Calculated properties

## Pb$_{4}$SnSe$_{3}$Te$_{2}$ in Cm
PET-OMAD-S (machine-learned potential) results
volume: 29.9 Å³ per atom

## MgCd5ZnTe7 in R3m, S substituting for Te (site 5 of 7), 1 in 21
PBEsol results
substitution energy: -0.55 eV

## D022 titanium trialuminide, manganese incorporated on the aluminum sublattice (Mn$_{Al}$) (site 1 of 2), substitution level 1/27
PBEsol results
density of states within about 0.4 eV of the Fermi level: 0.540 states/eV per atom
spin polarisation near the Fermi level: 7.05 %
net spin moment of the cell: 2.905 μB
largest spin moment on one atom: 2.961 μB

## PdCu$_{3}$N (copper palladium nitride) in Pm$\bar{3}$m, phosphorus incorporated on the nitrogen sublattice (P$_{N}$), substitution level 1/7
PBEsol results
substitution energy: 0.04 eV